First-principles data

compound	system	functional	remark	spin density integrated over the atom's Voronoi cell [electrons]
β-trisilicon tetranitride	pair made of an oxygen dopant on a nitrogen site and a carbon dopant on a silicon site (ON–CSi), charge 0, spin 1/2, on the N site with 3 Si at a mean 1.73 Å, about Cs symmetry, nucleus: Si with 4 N at 1.72 to 1.76 Å, 2.72 Å from the atom with the most spin, mean of 2 alike	DD-PBE0 on HSE06 geometries	-	0.011
elemental silicon	divacancy (V2) (VSi–VSi), charge +1, spin 1/2, about C2h symmetry, nucleus: Si with 4 Si at 2.35 to 2.37 Å, 3.8 Å from the atom with the most spin, mean of 2 alike	PBEsol on HSE06 geometries	the ground state is unsure; not the lowest state that a search found	0.024